First-principles data

Crystal & System & Functional & Length of the new Ge-Br bond in the product [Å] & Length of the new Ge-H bond in the product [Å] \\
\hline
(2×1)-reconstructed Ge(100) surface with each dimer atom capped by a single Br & etch step (*Ge)2(*GeBr)GeBr + HBr(g) → (*Ge)2GeBr2 + *GeHBr (HBr breaking the Ge-Ge dimer bond), lateral cell size: 1.28 nm² & r2SCAN+rVV10 & 2.33 & 1.56 \\